DFT results

formula; space group; system; method; result
Ti₂NbRu₃; -; (110) thin film, parent-cubic {110} orientation, thickness of about 9 Å, with replacement of the outermost ruthenium by iridium; DFT (PBEsol); "mean NN distance 2.610 angstrom; thickness d from the bottommost to the topmost atom 6.755 angstrom; nearest-neighbor distance between a substituted site and the rest of the film 2.531 angstrom"
PdAg4Zn5; P4/mmm; (110) surface, 8.8 Å film; DFT (r2SCAN); "mean NN distance 2.643 angstrom; vertical distance between the film's topmost and bottommost nuclei 7.355 angstrom; closest atom–atom distance 2.529 angstrom"
Zr₃RuRh₂(101̄0) slab; #164; slab thickness = 15.9 Å; DFT (r2SCAN); "mean NN distance 2.724 angstrom; vertical distance between the film's topmost and bottommost nuclei 14.56 angstrom; closest atom–atom distance 2.570 angstrom"
TaRu2; I41/amd; (001) surface, 18.0 Å film; DFT (r2SCAN); "mean NN distance 2.674 angstrom; vertical distance between the film's topmost and bottommost nuclei 16.09 angstrom; closest atom–atom distance 2.620 angstrom"
MnAl₆Si₂(101̄0) slab; #189; slab thickness = 11.8 Å; DFT (PBEsol); "mean NN distance 2.492 angstrom; vertical distance between the film's topmost and bottommost nuclei 9.923 angstrom; closest atom–atom distance 2.414 angstrom"
LaSn; -; (001) film, about 13 Å thick, with Ba for the outermost La; DFT (PBEsol); "mean NN distance 3.130 angstrom; thickness d from the bottommost to the topmost atom 11.84 angstrom; nearest-neighbor distance between a substituted site and the rest of the film 3.463 angstrom"
Au₃Ag₂In(100) slab; #59; slab thickness = 7.2 Å; DFT (r2SCAN); "mean NN distance 2.865 angstrom; vertical distance between the film's topmost and bottommost nuclei 5.221 angstrom; closest atom–atom distance 2.841 angstrom"
BaAgCuSb2; P4/nmm; (100) surface, 4.7 Å film; DFT (r2SCAN); "mean NN distance 2.812 angstrom; vertical distance between the film's topmost and bottommost nuclei 2.885 angstrom; closest atom–atom distance 2.625 angstrom"